Formula  Symmetry  System  Method  Remark  Result
surface reaction CHC(O)NC_ads → CNCO_ads + CH_ads over Ru(10-15)  -  -  RPBE//rev-vdW-DF2  -  activation barrier from the adsorbed reactant 0.66 eV
amorphous TiO2 with 4.1 OH per nm²  -  reaction Si(nPr)(OMe)3 → Si(nPr)(OMe)2* + OMe* (Si(nPr)(OMe)3 = trimethoxy(propyl)silane), 1.46 nm² cell  r2SCAN+rVV10  not checked against measurements; one patch of a glass that a learned potential made  reaction energy (from the separated reactants to the adsorbed products) -1.61 eV
4H-SiC(0001), with one H on each top Si atom  -  etch step (*C)3SiH + HF(g) → (*C)3SiF + H2(g) (HF replacing H), 0.98 nm² cell  transition-state theory on RPBE//r2SCAN+rVV10  r2SCAN+rVV10 missed its lab check on barriers; on the hexagonally stacked one of this polytype's two terraces  log10 of the rate of crossing the barrier in s⁻¹ (from the gas at 1 Torr, per free site, 25 °C) -25.5; log10 of the rate of crossing the barrier in s⁻¹ (from the gas at 1 Torr, per free site, 250 °C) -13.1; log10 of the rate of crossing the barrier in s⁻¹ (from the gas at 1 Torr, per free site, 600 °C) -6.5
gallium zinc oxide (amorphous, 1 Ga per 2 Zn)  -  O atom (bonded to 4 Zn; 3.96 Å from the defect) at interstitial H (charge -1; as a hydroxyl; nearest metals Zn at 2.5 Å, Zn at 2.7 Å, Zn at 2.8 Å, Ga at 2.9 Å and Ga at 3.0 Å)  HSE06 on r2SCAN geometries  such values missed their lab check; a learned potential made the glass; it may ionize in a larger cell; metals trap two of the electrons, and in HSE06 such forms are almost never as stable as charge +1  quadrupole coupling C_Q of ¹⁷O 2.99 MHz
interstitial H in a non-crystalline In-Ga-Zn mixed oxide (In:Ga:Zn = 10:1:1 by moles of metal)  -  -  r²SCAN  a learned potential made the glass; not checked against measurements; leaves out levels buried in the valence band; some of its traps are shallow in r2SCAN, and may ionise in a larger cell  standard deviation over sites of the filled Kohn-Sham defect level (charge -1, as a hydroxyl beside two trapped electrons) 0.28 eV
two-atom system of uncharged Na and Cs in free space  -  lowest electronic state found, relative to the separate atoms  scalar-relativistic ωB97M-V  not checked against measurements  interaction energy (0.2 Å apart) 10571.2 eV; interaction energy (0.25 Å apart) 6520.1 eV; interaction energy (0.3 Å apart) 4339.7 eV; interaction energy (0.4 Å apart) 2141.7 eV; interaction energy (0.45 Å apart) 1550.8 eV; interaction energy (0.5 Å apart) 1152.2 eV
CCHCC/Cu(111)  -  -  rev-vdW-DF2  this method missed its lab check  formation energy (against CH4(g) and H2(g)) 7.98 eV
interstitial H atom in the vicinity of the a-Al2O3/a-InGa3Zn2O8 interface  -  0.6 Å into the amorphous InGa3Zn2O8 from interface 1, bonded to 1 O at charge +1, bonded to 1 Ga + 1 Zn at charge -1, Fermi level at the VBM of amorphous InGa3Zn2O8, against H2 molecules  HSE06  one site in one model; the H stays a proton, with its electrons on the stack's own atoms; not converged with the cell's size; not checked against measurements  formation energy (charge 0) 1.55 eV
reaction MoH2Cp2* → MoH2(Cp)* + (Cp)* on Mo(110) precovered with 1.7 (Cp) per nm²  -  1.75 nm² cell  harmonic transition-state theory on RPBE//rev-vdW-DF2  the barrier may be far too high, as the path may not begin at the reactant's lowest pose; may be too fast, as any rise to the separated fragments isn't counted  log10 of the forward rate constant in s⁻¹ (200 °C) 4.6; log10 of the forward rate constant in s⁻¹ (300 °C) 6.1; log10 of the forward rate constant in s⁻¹ (400 °C) 7.2; log10 of the reaction probability per collision from the gas (300 °C, if the layer doesn't block it) -0.1
adsorption structure of PH3 on bare, non-hydroxylated β-Si3N4(0001)  -  coverage 0.67 per nm², intact  HSE06-D3//r2SCAN+rVV10  not checked against measurements; the surface is metastable, as it has a lower form; at best metastable, as a reacted form is lower in r2SCAN+rVV10  adsorption energy (negative if bound) -2.01 eV
underdense amorphous InGaZnO4 of density 4.75 g/cm³  -  H atom (of a hydroxyl; nearest O at 0.976 and 2.17 Å; its O has In at 2.24 Å (which has 6 O), In at 2.25 Å (6 O), In at 2.26 Å (5 O)) at interstitial H (charge -1; as a hydroxyl; nearest metals In at 2.7 Å, In at 2.8 Å, In at 2.8 Å, Ga at 2.8 Å and Ga at 2.9 Å)  LAK on r2SCAN geometries  such values missed their lab check, which had only other elements; a learned potential made the glass; it may ionize in a larger cell; metals trap two of the electrons, and in HSE06 such forms are almost never as stable as charge +1; includes a lasting rearrangement of the glass  quadrupole coupling C_Q of ²H 0.266 MHz; field-gradient asymmetry η 0.04
bixbyite In2O3  Ia-3  Ga on In's site next to interstitial O, charge +2, C1 symmetry, local vibrational mode: the highest of 2  HSE06 at r2SCAN's lattice  its lab check passed, but had no case like this  harmonic wavenumber 1012 cm-1